First-principles data

Compound  Symmetry  System  Functional  Hole eff. mass (directional harmonic avg.) [mₑ]  Strain-induced change in total energy [meV atom⁻¹]  Average in-plane normal stress (+ tensile, − compressive) [GPa]
ordered Cd₀.₅Zn₀.₅S  P3m1, No. 156  under biaxial strain of +2.4% in the (10-10) plane  revPBE  0.524  7.569  2.085